Calculations on the (110) surface of zinc-blende AlP in F-43m (17.5 Å film) with WC yield an ionization energy of 5.50 eV.
Calculations on a 2D sheet of SnTiSe4 in P21/m, No. 11 (2-layer) with PBE+D3(BJ) yield an ionization energy of 5.49 eV.
With PBE, we obtain for the Al3Ga2Sb4As(11-20) surface in R3m, No. 160 (film 8.7 angstroms in thickness) an ionization energy of 4.80 eV.
Calculations on a (110) thin film of InAs (~13 Å thick) with PBE yield an ionization energy of 4.85 eV.
Calculations on the HgCd2MgSe4(010) surface in Cm, No. 8 (film 8.6 angstroms in thickness) with PBEsol yield an ionization energy of 5.79 eV.
With PBE, we obtain for the InAlSbBi(11-20) surface in R3m, No. 160 (film 6.9 angstroms in thickness) an ionization energy of 4.53 eV.
With PBEsol, we obtain for the PbRbI3(010) surface in Pnma, No. 62 (film 4.7 angstroms in thickness) an ionization energy of 5.98 eV.
Calculations on the fluorite CaF2(111) surface (film 9.6 angstroms in thickness) with WC yield an ionization energy of 8.05 eV. Measurements on CaF2 (Fm-3m) find an ionisation energy of 11.96 eV (printed as work function, Fermi energy plus half the gap).